First-principles data

[r²SCAN+rVV10] clean Ge(001)-2×1, reaction GeH4(g) → GeH3* + H* (dissociative adsorption) at the two atoms of one dimer (bare Ge and bare Ge), 2.56 nm² cell: length of the new Ge-Ge bond in the product = 2.43 Å, length of the new H-Ge bond in the product = 1.54 Å
[r²SCAN+rVV10] clean Si(001)-2x1 surface whose first and second atomic layers are Ge, reaction Ge2H6(g) → GeH3* + GeH3* (dissociative adsorption; the two halves go to facing atoms of two dimer rows) at whichever two nearby dimer atoms give the lowest path (bare Ge and bare Ge), cell cross-section 2.36 nm² parallel to the surface: length of the new Ge-Ge bond in the product (shorter of two) = 2.42 Å, length of the new Ge-Ge bond in the product (longer of two) = 2.42 Å